First-principles data

| crystal | space group | system | method | result |
|---|---|---|---|---|
| Lu2MgSiC | Cmcm, orthorhombic | He in an interstitial position (He_{i}) | r2SCAN | change in total magnetization of the cell upon insertion of one He atom 0.00 Bohr magnetons |
| Ba4IrO6 | R-3c, rhombohedral | - | r2SCAN | modulus of elasticity in shear 38 GPa; Young modulus 100 GPa |
| Ga3Al8IrO18 | P21/m | - | HSE06 | computed band-gap energy (incl. SOC) 3.46 eV; calculated density 5.10 g/cc; energy relative to competing phases 34 meV atom⁻¹ |
| Ti4Ag2Au3C3 | P63/mmc, hexagonal | - | r2SCAN | net spin moment 0.00 Bohr magnetons per atom |